DFT results

compound  symmetry  theory  result
CuAlGeTe4  I-4  HSE06  calculated smallest direct gap 1.32 eV
sodium gallium hydride (NaGaH4)  Cmcm, #63  HSE06  calculated smallest direct gap 6.22 eV
CuGeAsTe  Pca21  HSE06  calculated smallest direct gap 0.37 eV
ordered Ba0.5Ca0.5TiO3  I4mm, #107  r2SCANh  calculated smallest direct gap 3.33 eV; calculated Eg (with SOC) 3.33 eV; crystal density 4.96 g/cm^3; decomposition energy (negative if stable) 46 meV/atom
CdCu2SiSe3S  Pmn2_1, #31  HSE06  calculated smallest direct gap 1.82 eV; calculated Eg (with SOC) 1.79 eV; crystal density 5.09 g/cm^3; decomposition energy (negative if stable) 2 meV/atom
CsAlS2  C2/c  HSE06  calculated smallest direct gap 4.25 eV; calculated Eg (with SOC) 4.25 eV
TiV2O7  Pa-3  HSE06  calculated smallest direct gap 3.52 eV; crystal density 2.78 g/cm^3; decomposition energy (negative if stable) -42 meV/atom
GaAlSb2  R3m  HSE06  calculated smallest direct gap 0.99 eV; calculated Eg (with SOC) 0.76 eV